First-principles data

| crystal | symmetry | method | remark | top optical phonon [cm⁻¹] |
|---|---|---|---|---|
| tantalum niobium tungsten carbide Ta2NbWC4 | R3m | PBEsol | without LO-TO splitting | 690 |